Relaxed structures from a DFT study of N on O's site near the interface of SiO2 on the polar faces of GaN

They can include metastable forms and reference structures, such as a clean host or a free molecule. Learned potentials proposed many of the starting structures, and made any amorphous part.

A periodic cell (Ga79H6N76O72Si33, net moment 1 μB), relaxed in r2SCAN:
266
Lattice="11.4786 0 0 -0.4415 11.4701 0 0.483 -0.349 25.1699" pbc="T T T"
N 2.303 8.85 0.425
N 8.457 7.204 0.502
N 4.592 11.116 0.598
N 9.379 4.184 0.693
N 6.247 4.882 0.737
N 3.22 5.735 0.711
N 0.116 6.483 0.709
N 5.409 8.011 0.681
N 1.888 0.465 0.835
N 1.008 3.47 0.841
N 10.709 9.565 0.817
N 7.719 10.356 0.837
N 10.312 1.189 0.899
N 7.195 1.926 0.89
N 4.108 2.723 0.959
Ga 10.252 7.737 1.248
Ga 4.07 9.349 1.212
Ga 3.716 0.884 1.347
Ga 8.012 5.434 1.261
Ga 1.879 7.065 1.258
Ga 7.196 8.549 1.319
Ga 1.029 10.091 1.308
Ga 6.756 0.115 1.381
Ga 8.975 2.433 1.431
Ga 2.76 3.997 1.432
Ga 11.12 4.742 1.356
Ga 4.995 6.203 1.367
Ga 0.563 1.704 1.493
Ga 5.877 3.187 1.518
Ga 9.453 10.89 1.488
N 1.895 7.046 3.242
N 10.248 7.775 3.238
N 4.088 9.317 3.213
N 6.749 0.119 3.34
N 3.675 0.889 3.326
N 11.144 4.722 3.313
N 8.056 5.494 3.25
N 4.983 6.255 3.307
N 7.187 8.535 3.272
N 1.02 10.07 3.271
N 0.582 1.676 3.413
N 8.95 2.436 3.382
N 5.865 3.19 3.432
N 2.764 3.977 3.364
N 9.416 10.844 3.411
Ga 3.213 5.77 3.944
Ga 0.118 6.521 3.899
Ga 8.504 7.26 3.93
Ga 5.41 8.048 3.917
Ga 2.345 8.815 3.925
Ga 10.742 9.539 3.941
Ga 1.909 0.374 3.961
Ga 10.287 1.169 4.019
Ga 7.188 1.899 4.004
Ga 4.08 2.677 3.998
Ga 0.997 3.472 3.993
Ga 9.373 4.239 3.958
Ga 6.313 4.996 3.975
Ga 7.633 10.313 3.965
Ga 4.541 11.077 3.955
N 1.894 0.373 5.916
N 7.173 1.91 5.94
N 4.075 2.686 5.948
N 0.996 3.455 5.925
N 9.371 4.24 5.909
N 6.303 4.997 5.923
N 3.227 5.758 5.891
N 0.127 6.516 5.872
N 8.503 7.271 5.894
N 5.423 8.045 5.89
N 2.349 8.823 5.888
N 10.748 9.551 5.895
N 7.634 10.317 5.921
N 4.544 11.083 5.92
N 10.286 1.158 5.965
Ga 8.939 2.446 6.533
Ga 11.147 4.726 6.528
Ga 1.906 7.034 6.504
Ga 10.269 7.784 6.531
Ga 9.414 10.813 6.539
Ga 6.754 0.122 6.564
Ga 3.65 0.885 6.555
Ga 0.595 1.665 6.565
Ga 5.856 3.21 6.551
Ga 2.749 3.988 6.553
Ga 8.053 5.503 6.587
Ga 4.983 6.267 6.568
Ga 7.185 8.54 6.565
Ga 4.11 9.305 6.571
Ga 1.016 10.073 6.575
N 1.931 7.039 8.434
N 6.764 0.129 8.52
N 3.643 0.887 8.507
N 0.61 1.655 8.524
N 8.924 2.444 8.46
N 5.843 3.218 8.499
N 2.719 3.999 8.493
N 11.143 4.705 8.472
N 4.99 6.266 8.532
N 10.262 7.786 8.484
N 7.195 8.545 8.532
N 4.125 9.306 8.546
N 9.435 10.801 8.487
N 8.033 5.497 8.551
N 1.018 10.079 8.556
Ga 10.269 1.163 9.012
Ga 0.161 6.512 8.999
Ga 7.167 1.939 9.125
Ga 4.049 2.714 9.062
Ga 9.374 4.21 9.127
Ga 4.548 11.119 9.129
Ga 1.91 0.382 9.235
Ga 0.977 3.448 9.185
Ga 6.264 4.975 9.233
Ga 3.216 5.761 9.173
Ga 8.511 7.273 9.193
Ga 5.456 8.021 9.209
Ga 2.339 8.786 9.158
Ga 10.745 9.532 9.2
Ga 7.674 10.33 9.158
N 10.235 1.174 10.89
N 3.985 2.74 10.945
N 0.226 6.514 10.865
N 7.131 1.952 11.073
N 9.359 4.196 11.066
N 3.231 5.752 11.094
N 2.377 8.791 11.117
N 7.741 10.356 11.104
N 4.545 11.142 11.11
N 0.902 3.418 11.21
N 6.216 4.947 11.248
N 8.509 7.257 11.172
N 5.482 8.045 11.232
N 10.781 9.476 11.232
N 1.932 0.386 11.302
Ga 4.131 9.342 11.521
Ga 11.108 4.833 11.602
Ga 6.808 0.154 11.689
Ga 0.435 1.56 11.71
Ga 8.925 2.406 11.666
Ga 5.72 3.11 11.713
Ga 10.349 7.587 11.667
Ga 9.537 10.898 11.669
Ga 3.755 1.029 11.756
Ga 2.722 3.986 11.788
Ga 8.017 5.438 11.764
Ga 1.897 6.98 11.789
Ga 7.274 8.608 11.875
Ga 1.074 10.013 11.929
Ga 4.914 6.259 11.952
O 10.629 6.029 13.054
O 10.976 0.326 13.18
O 4.886 2.039 13.199
H 2.739 3.931 13.313
H 1.689 6.862 13.293
O 6.723 -0.11 13.442
O 8.958 1.988 13.433
O 8.176 5.295 13.556
O 7.414 8.941 13.667
O 1.266 9.638 13.691
O 4.799 6.375 13.782
Si 9.599 5.57 14.239
Si 9.841 0.921 14.253
Si 7.106 10.363 14.388
N 3.597 10.566 14.728
Si 4.953 2.423 14.798
O 8.535 11.104 14.759
O 6.048 3.637 14.865
O 3.119 8.043 14.902
Si 2.297 9.438 14.902
O 10.128 4.242 14.969
Si 3.928 6.652 15.112
O 3.497 2.892 15.321
O 2.821 5.464 15.316
O 9.619 6.823 15.267
O 10.591 1.671 15.473
O 5.411 1.195 15.735
O 0.972 3.5 15.683
O 6.115 10.228 15.686
Si 10.885 3.2 15.938
Si 2.487 4.005 15.927
Si 4.744 11.065 15.929
O 7.363 5.839 16.024
Si 6.77 4.312 16.155
O 1.537 9.589 16.31
Si 8.515 6.94 16.429
O 4.778 6.783 16.527
O 8.18 8.518 16.646
O 7.894 3.288 16.694
O 10.492 9.872 16.842
O 5.614 4.439 17.291
O 4.209 10.796 17.436
O 10.339 3.342 17.475
O 2.627 4.09 17.512
Si 0.479 9.592 17.506
Si 9.012 9.65 17.474
O 8.097 10.971 17.662
Si 5.261 5.931 17.846
O 9.11 6.466 17.858
Si 8.804 3.196 18.042
O 0.511 8.159 18.283
O 0.89 10.79 18.536
O 6.592 6.429 18.676
O 8.548 1.813 18.819
Si 2.738 4.855 18.912
O 4.051 5.814 18.906
Si 4.848 -0.186 18.973
Si 7.986 0.308 18.973
O 9.369 9.198 18.997
O 6.394 0.258 19.106
O 8.34 4.359 19.082
Si 8.126 5.969 19.052
O 3.965 1.154 19.232
O 1.445 5.791 19.183
Si 0.979 7.291 19.575
O 2.892 3.65 19.958
O 3.995 10.048 19.967
Si 1.177 -0.146 20.067
O 2.259 8.035 20.22
O 1.64 1.39 20.288
Si 3.121 2.087 20.269
O 8.122 11.069 20.32
O 8.589 6.62 20.447
Si 9.413 10.103 20.35
O 10.673 11.107 20.484
O 11.221 7.132 20.633
Si 2.858 9.367 20.92
O 1.659 10.446 21.054
Si 9.761 7.362 21.286
O 9.465 8.947 21.465
O 3.98 2.17 21.633
O 5.346 0.017 22.325
O 3.248 8.917 22.441
Si 4.839 1.463 22.786
O 9.66 6.749 22.809
O 5.729 8.95 23.401
O 6.057 2.225 23.549
O 4.919 4.455 23.501
O 11.062 4.587 23.531
O 1.128 7.641 23.493
O 9.782 2.222 23.608
O 8.366 4.407 23.623
O 2.327 5.032 23.553
O 6.974 6.553 23.645
O 1.12 1.179 23.716
O 7.79 -0.255 23.793
O 4.277 6.899 23.79
O 8.319 8.628 23.823
Si 2.299 8.694 23.76
O 9.914 10.643 23.815
Ga 5.602 10.69 23.775
O 3.698 1.042 23.931
Ga 0.764 5.894 23.918
Si 8.53 7.042 23.931
O 1.659 10.195 23.858
Si 9.794 3.761 24.037
Ga 6.606 3.992 23.956
Ga 10.857 0.885 24.095
Si 3.777 5.372 24.084
Si 5.736 7.549 24.08
Si 2.317 0.276 24.244
Si 8.447 10.162 24.235
H 7.649 1.544 25.033
H 1.502 3.069 24.988
H 11.136 9.336 24.97
H 4.664 2.397 25.113

A periodic cell (Ga79H6N76O72Si33, charge +1), relaxed in r2SCAN:
266
Lattice="11.4786 0 0 -0.4415 11.4701 0 0.483 -0.349 25.1699" pbc="T T T"
N 2.298 8.85 0.429
N 8.453 7.205 0.507
N 4.589 11.116 0.6
N 9.376 4.186 0.696
N 6.243 4.884 0.74
N 3.217 5.736 0.714
N 0.112 6.484 0.711
N 5.404 8.013 0.683
N 1.885 0.465 0.838
N 1.004 3.471 0.844
N 10.705 9.565 0.821
N 7.716 10.356 0.84
N 10.31 1.19 0.901
N 7.191 1.928 0.891
N 4.103 2.724 0.958
Ga 10.248 7.738 1.247
Ga 4.066 9.35 1.211
Ga 3.713 0.884 1.344
Ga 8.009 5.435 1.262
Ga 1.874 7.066 1.258
Ga 7.192 8.55 1.319
Ga 1.024 10.092 1.309
Ga 6.754 0.115 1.379
Ga 8.973 2.434 1.429
Ga 2.757 3.998 1.432
Ga 11.117 4.743 1.355
Ga 4.992 6.206 1.367
Ga 0.56 1.706 1.492
Ga 5.873 3.188 1.517
Ga 9.45 10.891 1.488
N 1.892 7.048 3.245
N 10.245 7.776 3.241
N 4.085 9.319 3.216
N 6.746 0.121 3.341
N 3.673 0.891 3.327
N 11.142 4.725 3.316
N 8.053 5.496 3.254
N 4.98 6.257 3.311
N 7.183 8.537 3.275
N 1.017 10.071 3.274
N 0.579 1.679 3.415
N 8.947 2.439 3.384
N 5.862 3.192 3.433
N 2.761 3.979 3.367
N 9.413 10.846 3.413
Ga 3.209 5.773 3.942
Ga 0.115 6.524 3.897
Ga 8.501 7.262 3.929
Ga 5.407 8.051 3.916
Ga 2.343 8.817 3.924
Ga 10.738 9.541 3.939
Ga 1.907 0.376 3.959
Ga 10.284 1.17 4.016
Ga 7.186 1.9 4.002
Ga 4.078 2.679 3.995
Ga 0.994 3.475 3.99
Ga 9.37 4.241 3.956
Ga 6.31 4.998 3.973
Ga 7.63 10.315 3.963
Ga 4.538 11.079 3.953
N 1.892 0.378 5.917
N 7.171 1.913 5.94
N 4.073 2.69 5.95
N 0.994 3.461 5.926
N 9.369 4.243 5.911
N 6.3 5.001 5.924
N 3.224 5.763 5.895
N 0.125 6.52 5.876
N 8.501 7.275 5.897
N 5.42 8.049 5.893
N 2.347 8.826 5.891
N 10.746 9.554 5.897
N 7.631 10.32 5.922
N 4.542 11.086 5.921
N 10.283 1.161 5.965
Ga 8.936 2.45 6.53
Ga 5.856 3.214 6.547
Ga 2.747 3.992 6.547
Ga 11.145 4.731 6.525
Ga 1.903 7.039 6.502
Ga 10.267 7.788 6.528
Ga 9.41 10.818 6.536
Ga 6.751 0.126 6.562
Ga 3.649 0.888 6.551
Ga 0.591 1.669 6.559
Ga 8.051 5.507 6.583
Ga 4.981 6.272 6.565
Ga 7.183 8.545 6.563
Ga 4.108 9.31 6.57
Ga 1.013 10.078 6.571
N 1.929 7.044 8.441
N 6.763 0.132 8.521
N 3.643 0.891 8.507
N 0.606 1.662 8.52
N 8.921 2.449 8.459
N 5.844 3.221 8.497
N 2.716 4.005 8.495
N 11.141 4.712 8.476
N 4.988 6.269 8.536
N 10.262 7.79 8.488
N 7.193 8.55 8.533
N 9.432 10.805 8.488
N 8.032 5.502 8.551
N 4.123 9.31 8.551
N 1.016 10.083 8.556
Ga 10.267 1.167 9.008
Ga 0.157 6.516 8.994
Ga 7.166 1.941 9.124
Ga 4.05 2.719 9.051
Ga 9.371 4.213 9.124
Ga 4.548 11.123 9.129
Ga 1.907 0.391 9.224
Ga 0.975 3.451 9.181
Ga 6.265 4.977 9.227
Ga 3.215 5.764 9.164
Ga 8.509 7.277 9.188
Ga 5.456 8.026 9.208
Ga 2.337 8.796 9.153
Ga 10.742 9.538 9.195
Ga 7.672 10.335 9.158
N 10.231 1.182 10.886
N 3.986 2.752 10.936
N 0.229 6.521 10.87
N 7.129 1.954 11.075
N 9.36 4.201 11.065
N 3.233 5.757 11.1
N 2.375 8.801 11.125
N 7.738 10.361 11.108
N 4.544 11.147 11.115
N 0.901 3.425 11.21
N 6.217 4.949 11.242
N 8.51 7.261 11.168
N 5.482 8.051 11.232
N 10.78 9.482 11.236
N 1.929 0.399 11.288
Ga 4.135 9.348 11.53
Ga 11.105 4.835 11.606
Ga 6.806 0.159 11.699
Ga 3.749 1.039 11.733
Ga 0.43 1.567 11.71
Ga 8.923 2.411 11.667
Ga 5.721 3.113 11.707
Ga 10.342 7.595 11.666
Ga 9.533 10.907 11.665
Ga 2.721 3.985 11.782
Ga 8.018 5.442 11.758
Ga 1.9 6.991 11.758
Ga 4.928 6.264 11.942
Ga 7.275 8.612 11.872
Ga 1.07 10.037 11.912
O 10.64 6.037 13.059
O 10.991 0.344 13.173
O 4.871 2.03 13.189
H 2.745 3.934 13.308
H 1.724 6.874 13.288
O 8.959 1.986 13.431
O 6.729 -0.117 13.454
O 8.179 5.305 13.548
O 7.422 8.934 13.666
O 1.294 9.749 13.694
O 4.827 6.377 13.775
Si 9.855 0.929 14.249
Si 9.598 5.574 14.239
Si 7.135 10.36 14.382
O 8.562 11.097 14.745
Si 4.935 2.409 14.788
O 3.082 8.015 14.814
N 3.689 10.402 14.767
O 6.052 3.599 14.872
Si 2.282 9.433 14.907
O 10.119 4.239 14.961
Si 3.944 6.632 15.094
O 3.488 2.892 15.318
O 2.826 5.458 15.277
O 9.62 6.824 15.268
O 10.594 1.676 15.475
O 5.347 1.14 15.699
O 0.965 3.512 15.674
O 6.168 10.223 15.711
Si 10.879 3.207 15.939
Si 2.48 4.008 15.921
O 7.366 5.827 16.016
Si 4.772 11.015 15.963
Si 6.767 4.302 16.156
O 1.537 9.532 16.317
Si 8.516 6.931 16.433
O 4.765 6.807 16.512
O 7.878 3.275 16.709
O 8.181 8.508 16.653
O 10.497 9.852 16.846
O 5.591 4.455 17.268
O 10.332 3.355 17.473
O 2.621 4.124 17.499
Si 0.477 9.565 17.521
Si 9.017 9.637 17.484
O 4.24 10.759 17.464
O 8.107 10.964 17.668
Si 5.257 5.946 17.836
O 9.112 6.452 17.858
Si 8.803 3.196 18.052
O 0.508 8.134 18.296
O 0.907 10.768 18.532
O 6.593 6.436 18.658
O 8.566 1.809 18.825
Si 2.746 4.862 18.913
O 4.049 5.836 18.894
Si 4.872 -0.205 19.003
Si 8.006 0.304 18.985
O 9.375 9.187 19.005
O 6.413 0.255 19.117
O 8.327 4.356 19.088
Si 8.123 5.968 19.054
O 3.979 1.13 19.239
O 1.45 5.781 19.212
Si 0.978 7.28 19.598
O 2.929 3.641 19.932
O 4.022 10.026 19.989
Si 1.19 -0.148 20.059
O 2.251 8.04 20.237
O 1.64 1.396 20.256
Si 3.127 2.079 20.258
O 8.14 11.066 20.33
O 8.582 6.623 20.447
Si 9.427 10.095 20.358
O 10.691 11.092 20.481
O 11.217 7.118 20.647
Si 2.865 9.366 20.935
O 1.688 10.469 21.054
Si 9.757 7.354 21.294
O 9.472 8.942 21.475
O 3.963 2.161 21.635
O 5.365 0.026 22.32
O 3.247 8.924 22.458
Si 4.831 1.463 22.785
O 9.653 6.741 22.815
O 5.726 8.95 23.4
O 6.044 2.233 23.55
O 4.915 4.453 23.503
O 11.062 4.581 23.534
O 1.124 7.637 23.495
O 9.773 2.219 23.616
O 8.364 4.409 23.626
O 2.323 5.027 23.557
O 1.119 1.183 23.72
O 6.969 6.55 23.651
O 7.786 -0.254 23.798
O 4.274 6.896 23.791
O 8.314 8.627 23.826
Si 2.289 8.693 23.768
O 9.912 10.643 23.818
Ga 5.601 10.688 23.778
O 3.701 1.019 23.929
Ga 0.76 5.89 23.917
Si 8.524 7.04 23.936
O 1.639 10.191 23.865
Si 9.791 3.76 24.039
Ga 6.606 4.004 23.956
Ga 10.854 0.885 24.093
Si 3.772 5.37 24.086
Si 5.731 7.549 24.081
Si 2.31 0.271 24.245
Si 8.444 10.161 24.237
H 7.649 1.545 25.035
H 1.498 3.072 24.99
H 11.132 9.337 24.973
H 4.661 2.399 25.112

A periodic cell (Ga79H6N76O72Si33, charge +2, net moment 1 μB), relaxed in r2SCAN:
266
Lattice="11.4786 0 0 -0.4415 11.4701 0 0.483 -0.349 25.1699" pbc="T T T"
N 2.286 8.844 0.419
N 8.442 7.202 0.505
N 4.578 11.11 0.588
N 9.365 4.18 0.683
N 6.237 4.885 0.731
N 3.212 5.729 0.698
N 0.102 6.475 0.695
N 5.395 8.012 0.666
N 1.869 0.453 0.834
N 0.994 3.464 0.833
N 10.691 9.557 0.812
N 7.704 10.352 0.83
N 10.299 1.184 0.89
N 7.181 1.924 0.879
N 4.091 2.718 0.946
Ga 1.862 7.056 1.245
Ga 10.239 7.73 1.237
Ga 4.055 9.343 1.201
Ga 3.699 0.878 1.333
Ga 11.107 4.735 1.343
Ga 8.005 5.431 1.259
Ga 7.182 8.548 1.312
Ga 1.008 10.083 1.306
Ga 6.744 0.111 1.37
Ga 8.963 2.429 1.419
Ga 2.744 3.993 1.42
Ga 4.983 6.207 1.357
Ga 0.546 1.7 1.485
Ga 5.863 3.184 1.502
Ga 9.438 10.885 1.477
N 8.045 5.488 3.245
N 1.884 7.038 3.231
N 10.236 7.768 3.229
N 4.076 9.311 3.203
N 6.736 0.115 3.33
N 3.663 0.884 3.314
N 11.132 4.716 3.303
N 4.973 6.25 3.297
N 7.174 8.53 3.265
N 1.006 10.062 3.267
N 0.567 1.671 3.406
N 8.936 2.431 3.373
N 5.853 3.185 3.417
N 2.752 3.971 3.353
N 9.402 10.838 3.402
Ga 1.897 0.369 3.948
Ga 9.362 4.231 3.948
Ga 3.202 5.763 3.93
Ga 0.106 6.514 3.885
Ga 8.493 7.254 3.92
Ga 5.4 8.043 3.907
Ga 2.334 8.806 3.911
Ga 10.726 9.531 3.929
Ga 4.529 11.072 3.942
Ga 10.273 1.162 4.008
Ga 7.176 1.893 3.992
Ga 4.07 2.672 3.984
Ga 0.985 3.467 3.98
Ga 6.301 4.989 3.964
Ga 7.621 10.308 3.954
N 1.881 0.371 5.904
N 7.16 1.905 5.93
N 4.065 2.684 5.937
N 0.985 3.454 5.913
N 9.358 4.234 5.9
N 6.291 4.99 5.913
N 3.217 5.751 5.878
N 0.114 6.511 5.86
N 8.492 7.266 5.886
N 5.413 8.038 5.881
N 2.337 8.816 5.876
N 10.732 9.546 5.884
N 7.621 10.312 5.91
N 4.532 11.079 5.909
N 10.271 1.152 5.956
Ga 3.638 0.884 6.537
Ga 0.578 1.665 6.546
Ga 8.923 2.443 6.524
Ga 5.845 3.206 6.542
Ga 2.737 3.985 6.541
Ga 11.133 4.722 6.516
Ga 1.892 7.026 6.485
Ga 10.257 7.779 6.519
Ga 9.398 10.809 6.53
Ga 6.742 0.118 6.551
Ga 8.04 5.498 6.576
Ga 4.97 6.261 6.556
Ga 7.175 8.537 6.554
Ga 4.099 9.3 6.552
Ga 1 10.069 6.551
N 1.921 7.025 8.415
N 6.756 0.121 8.511
N 3.633 0.888 8.492
N 0.592 1.657 8.503
N 8.908 2.439 8.454
N 5.836 3.211 8.492
N 2.708 3.995 8.485
N 11.13 4.699 8.461
N 8.023 5.492 8.54
N 4.98 6.253 8.523
N 10.254 7.78 8.475
N 7.191 8.542 8.522
N 4.119 9.297 8.532
N 1.003 10.074 8.531
N 9.421 10.794 8.483
Ga 10.257 1.158 8.999
Ga 4.042 2.715 9.048
Ga 0.151 6.502 8.984
Ga 7.154 1.927 9.122
Ga 9.363 4.204 9.118
Ga 2.325 8.776 9.111
Ga 4.538 11.115 9.1
Ga 1.891 0.383 9.19
Ga 0.967 3.444 9.174
Ga 6.259 4.965 9.227
Ga 3.207 5.754 9.165
Ga 8.505 7.264 9.181
Ga 5.457 8.006 9.184
Ga 10.734 9.525 9.183
Ga 7.663 10.325 9.159
N 0.221 6.505 10.85
N 10.221 1.171 10.876
N 3.982 2.749 10.939
N 7.115 1.931 11.075
N 9.349 4.193 11.06
N 3.22 5.749 11.094
N 2.364 8.782 11.065
N 7.728 10.354 11.116
N 4.525 11.135 11.092
N 1.911 0.393 11.246
N 0.895 3.417 11.201
N 6.213 4.938 11.243
N 8.505 7.25 11.156
N 5.482 8.033 11.209
N 10.78 9.47 11.238
Ga 4.123 9.319 11.436
Ga 8.912 2.403 11.648
Ga 11.097 4.83 11.597
Ga 6.781 0.142 11.705
Ga 3.722 1.027 11.667
Ga 0.42 1.565 11.694
Ga 5.718 3.104 11.719
Ga 10.34 7.575 11.658
Ga 9.53 10.899 11.66
Ga 2.709 3.983 11.79
Ga 8.012 5.436 11.768
Ga 1.884 6.985 11.76
Ga 1.085 10.027 11.845
Ga 4.913 6.253 11.937
Ga 7.27 8.593 11.865
O 10.633 6.05 13.045
O 10.988 0.343 13.165
O 4.921 2.048 13.211
H 2.737 3.916 13.315
H 1.676 6.957 13.276
O 8.928 1.978 13.413
O 6.145 11.206 13.444
O 8.187 5.321 13.56
O 1.566 9.848 13.611
O 7.441 8.891 13.667
O 4.812 6.397 13.766
Si 9.844 0.938 14.228
Si 9.611 5.589 14.241
Si 7.126 10.314 14.364
O 8.524 11.11 14.689
Si 5.001 2.462 14.796
O 6.09 3.668 14.877
O 10.159 4.252 14.945
O 3.147 8.037 14.926
Si 2.264 9.367 14.942
Si 3.972 6.622 15.118
N 3.594 10.515 15.201
O 2.855 5.45 15.307
O 9.649 6.836 15.279
O 3.546 2.88 15.355
O 10.582 1.681 15.455
O 5.515 1.228 15.732
O 1.004 3.479 15.661
O 6.215 10.221 15.736
Si 10.909 3.207 15.921
Si 2.511 3.993 15.934
O 7.415 5.83 16.05
Si 4.973 11.151 16.119
Si 6.816 4.31 16.185
O 1.416 9.519 16.271
O 4.822 6.778 16.52
Si 8.553 6.947 16.452
O 7.922 3.264 16.72
O 8.183 8.52 16.663
O 10.444 9.925 16.916
O 5.648 4.439 17.308
O 10.38 3.364 17.459
O 2.632 4.107 17.517
Si 8.963 9.653 17.537
Si 0.429 9.599 17.55
O 4.408 10.855 17.58
O 8.028 10.964 17.744
Si 5.302 5.934 17.857
O 9.153 6.49 17.882
Si 8.86 3.205 18.056
O 0.479 8.177 18.326
O 0.955 10.797 18.515
O 6.63 6.438 18.684
O 8.653 1.824 18.855
Si 2.759 4.885 18.911
O 4.076 5.837 18.898
O 9.321 9.178 19.047
Si 4.933 -0.126 19.145
Si 8.041 0.351 19.077
O 8.382 4.371 19.084
Si 8.165 5.98 19.07
O 1.476 5.828 19.182
O 6.451 0.386 19.289
O 3.981 1.17 19.308
Si 0.99 7.309 19.607
Si 1.211 -0.12 20.045
O 2.916 3.688 19.967
O 4.073 10.06 20.054
O 1.61 1.437 20.238
O 2.262 8.09 20.23
Si 3.09 2.127 20.289
Si 9.443 10.088 20.393
O 8.182 11.093 20.405
O 8.616 6.62 20.473
O 10.722 11.068 20.455
O 11.251 7.115 20.673
Si 2.879 9.397 20.955
O 1.729 10.531 21.051
Si 9.79 7.35 21.319
O 9.518 8.939 21.508
O 3.89 2.185 21.688
O 5.406 0.074 22.308
O 3.24 8.953 22.48
Si 4.792 1.474 22.794
O 9.677 6.74 22.841
O 5.714 8.947 23.376
O 4.921 4.456 23.477
O 11.069 4.551 23.519
O 2.321 5.009 23.543
O 1.127 7.615 23.475
O 9.751 2.206 23.609
O 5.997 2.266 23.555
O 8.371 4.412 23.602
O 6.968 6.54 23.643
O 1.112 1.182 23.712
O 7.771 -0.255 23.792
O 4.278 6.882 23.766
O 8.292 8.622 23.817
Si 2.266 8.689 23.773
O 9.897 10.64 23.807
Ga 5.588 10.68 23.777
O 3.699 0.956 23.93
Ga 0.753 5.872 23.902
Si 8.523 7.039 23.936
O 1.583 10.173 23.866
Si 9.789 3.748 24.027
Ga 6.619 4.056 23.955
Ga 10.844 0.881 24.084
Si 3.763 5.364 24.074
Si 5.729 7.548 24.064
Si 2.282 0.249 24.244
Si 8.432 10.158 24.227
H 7.652 1.539 25.023
H 1.485 3.062 24.979
H 11.121 9.331 24.965
H 4.654 2.399 25.102
